TM predicts that the (11-20) surface of MgIr2Sn2 (space group P-3m1) (8.9 Å film) has a density of states within about 0.2 eV of the Fermi energy of 0.548 states/eV per atom.

HSE06 gives the (110) face of orthorhombic ZnCu₂Au (space group #25) (6.5 Å slab) (remark: doubtful: it includes the strain energy of another functional's geometry) an E_surf of 1.00 J m⁻².

MACE-MPA-0 (machine-learned potential) gives tetragonal NiBaSi (space group #129) a shear modulus (VRH average) of 17.17 GPa, a Hill Young's modulus E_H of 42.89 GPa, a single-crystal elastic constant C11 of 86.41 GPa, a single-crystal elastic constant C12 of 2.05 GPa, a single-crystal elastic constant C13 of 16.13 GPa and a single-crystal elastic constant C33 of 32.72 GPa.

vdW-DF2 gives substitutional Ga on the Au site (next to 8 Au and 6 Mg) in monoclinic SnAu₄Mg₂ (space group #12) (1 out of 24) a density of states within about 0.4 eV of the Fermi energy of 0.277 states/eV per atom.

SCAN gives a two-dimensional structure of trigonal CuI (space group #164) (1 layer thick) a CBM effective mass of 0.32 m₀.

PET-OMat-S (machine-learned potential) gives TiTaNbRh (space group P4mm) a compression modulus of 179 GPa.

HSE06 gives the (100) face of tetragonal Cu₂SrSiS₄ (space group #121) (6.1 Å slab) an E_vac − E_VBM of 5.71 eV.

PBEsol predicts that rhombohedral Mo₃V₄ (space group #166) has an atomic volume of 13.9 Å³/atom.

r2SCAN+rVV10 gives a neutral Ta vacancy (site 1 of 2) in trigonal MoTa₂Se₄Te₂ (space group #156) (36 atoms per supercell, pure elements as reference) (remark: doubtful: the cells may differ in a second way, such as a distortion that only some of them made, so their differences needn't come from the stated change) a formation energy E_f of 4.19 eV.

HSE06 gives cubic Np₄SO₃ (space group #221) a largest local spin magnetic moment μ_spin of 3.424 μB.

HSE06 gives a (10-10) film of CoPt2O6 (about 13 Å thick (on the ordered crystal's own axes), with Se for the outermost O) a WF of 5.82 eV.

r2SCAN predicts that substitutional N on the O site (site 2 of 3) in orthorhombic Cu₃Sr₂O₅ (space group #65) (1 out of 20) has a ΔE_sub of 3.72 eV.

PET-OMat-S (machine-learned potential) gives the (110) face of cubic ZnAuPd₂ (space group #225) (8.8 Å slab) an E_surf of 1.03 J m⁻².

OFR2 predicts that monoclinic Cu₉Hf₂Sc (space group #12) has a density of states within about 0.4 eV of the Fermi energy of 0.798 states/eV per atom.

PET-OMAD-S (machine-learned potential) predicts that the (100) surface of Zr5TiC6 (space group C2/m) (6.9 Å film) has an E_surf of 1.73 J m⁻².

HSE06 predicts that rhombohedral LuLaO₃ (space group #148) has an E_f of -3.61 eV per atom.

HSE06 gives substitutional Sr on the Cs site in orthorhombic Na₂CsP (space group #59) (1 out of 8) a computed maximum bandgap in the neighbourhood of the Fermi energy of 0.682 eV and a computed E_gap (HOMO-LUMO) of 0.000 eV.

r2SCAN predicts that tetragonal In₃AuPd₁₂ (space group #123) has a cell parameter a of 4.013 Å and a lattice parameter c of 15.75 Å.

optB86b-vdW gives a neutral Sr vacancy in tetragonal Ir₂CaSrSi₂ (space group #99) (24 atoms per supercell) a density of states within about 0.4 eV of the Fermi energy of 0.488 states/eV per atom.

PBEsol predicts that La4SnPbO10 (space group P2/m) has a CBM effective mass of 0.39 m₀.

r2SCAN predicts that the (010) face of orthorhombic Ga₂CuPd₃ (space group #72) (13.1 Å slab) has an E_surf of 1.17 J m⁻².

HSE06 gives substitutional As on the Sn site in orthorhombic SnCa₂O₄ (space group #55) (1 out of 4) (remark: doubtful: it includes the strain energy of another functional's geometry) a ΔE_sub of 3.15 eV.

HSEsol predicts that the (101) face of rutile VO₂ (9.5 Å slab) has a magnetization M of 0.33 μB/atom.

PBEsol gives a neutral Rb vacancy (site 2 of 2) in rhombohedral LaRb₃Cl₆ (space group #148) (30 atoms per supercell, pure elements as reference) a formation energy E_f of 5.33 eV.